PBE+D3(BJ) predicts that HfCl₄ (P2/c, monoclinic) (-1.5% biaxial strain in the (001) plane) has a largest Cl–ligand distance in the first coordination shell of 2.642 Å and a strain along the (001) plane normal of 0.933 %.
rev-vdW-DF2 predicts that FeOCl (P2/c, monoclinic) (+0.5% uniaxial strain along [100]) has a largest Cl–ligand distance in the first coordination shell of 2.349 Å and an average lateral strain of -0.177 %.
rev-vdW-DF2 gives MnCl₂ (C2/m, monoclinic) (+1% uniaxial strain along [100]) a largest Cl–ligand distance in the first coordination shell of 2.541 Å and an average lateral strain of -0.283 %.
DFT-PBEsol gives rokühnite (H₄FeO₂Cl₂) (+0.5% biaxial strain in the (010) plane) a largest Cl–ligand distance in the first coordination shell of 2.134 Å and a strain along the (010) plane normal of -0.455 %.
DFT-PBEsol predicts that CsSrCl3 (Cmcm) (+1.5% biaxial strain in the (100) plane) has a largest Cl–ligand distance in the first coordination shell of 2.891 Å and a strain along the (100) plane normal of -0.891 %.
DFT-PBEsol gives K₃Na₂Cl₅ (Immm, orthorhombic) (+1% uniaxial strain along [010]) a largest Cl–ligand distance in the first coordination shell of 3.116 Å and an average lateral strain of -0.129 %.
r2SCAN+D3(BJ) predicts that BeBrCl (Ima2, orthorhombic) (-1% uniaxial strain along [001]) has a largest Cl–ligand distance in the first coordination shell of 2.025 Å and an average lateral strain of 0.310 %.
DFT-PBEsol predicts that Mg₂TlAlCl₈ (Cmmm, orthorhombic) (at 1.5 GPa) has a largest Cl–ligand distance in the first coordination shell of 2.490 Å and a relative change in volume ΔV/V_0 of -9.649 %.
DFT-PBE predicts that CsO₃Cl (Pmn2₁, orthorhombic) (+4.5% biaxial strain in the (100) plane) has a largest Cl–ligand distance in the first coordination shell of 1.514 Å and a strain along the (100) plane normal of -3.115 %.
PBE+D3(BJ) predicts that SiAsCl (Ima2, orthorhombic) has a largest Cl–ligand distance in the first coordination shell of 2.351 Å.
DFT-PBE gives Ag₅PS₄Cl₂ (Amm2, orthorhombic) (+0.8% biaxial strain in the (010) plane) a largest Cl–ligand distance in the first coordination shell of 2.691 Å and a strain along the (010) plane normal of -0.690 %.
rev-vdW-DF2 gives NiZnN₂Cl₂ (Amm2, orthorhombic) (at 6 GPa) a largest Cl–ligand distance in the first coordination shell of 2.288 Å and a relative change in volume ΔV/V_0 of -10.23 %.